First-principles data

Q: What does GGA-PBEsol give for Ag1 Au1 In2 Ni1 (space group P3m1)?
A: The density of states within about 0.2 eV of the Fermi level is 0.472 states/eV per atom, the shear modulus (Hill average) is 25.27 GPa, the Young's modulus (Hill average) is 70.17 GPa, the elastic constant C11 is 143.5 GPa, the elastic constant C12 is 104.0 GPa and the elastic constant C13 is 69.35 GPa.

Task: estimate the GGA-PBEsol result for Vac_Mn⁰ (site 4 of 5) in Mn3 Ti1 (space group P3m1) (supercell size: 36 atoms).
Answer: mean outward shift of the defect site's first shell of neighbours -0.089 Å and largest shift of a host atom 0.127 Å

Task: estimate the MACE-MPA-0 (machine-learned potential) result for Vac_Cl⁰ in cubic perovskite TlMnCl3 (30-atom simulation cell, with respect to the elemental phases).
Answer: defect formation energy 2.52 eV

Task: estimate the r²SCAN result for As1 La1 Pt1 (space group P6_3/mmc).
Answer: lattice constant a 4.379 Å and lattice constant c 16.27 Å